{"formula": "Dy2Y2Ir3", "sg": "R-3m, No. 166", "xc": "r2SCAN", "V/N [Å³/atom]": 22.3}
{"formula": "GdCuSb2", "sg": "P4/nmm, No. 129", "xc": "r2SCAN", "V/N [Å³/atom]": 23.2}
{"formula": "Cd4ZnS5", "sg": "R3m, No. 160", "xc": "HSE06", "V/N [Å³/atom]": 24.4}
{"formula": "KAgCd", "sg": "Imma, No. 74", "xc": "r2SCAN", "V/N [Å³/atom]": 26.7}
{"formula": "CaB2C2", "sg": "I4/mcm, No. 140", "xc": "r2SCAN", "V/N [Å³/atom]": 10.5}
{"formula": "Mo2As3P", "sg": "Cm", "xc": "PBEsol", "V/N [Å³/atom]": 15.9}
{"formula": "HgCd3Te4", "sg": "I-42m, No. 121", "xc": "r²SCAN+rVV10", "V/N [Å³/atom]": 34.6}
{"formula": "PtVO4", "sg": "I4_1md, No. 109", "xc": "r²SCAN+U", "V/N [Å³/atom]": 10.4}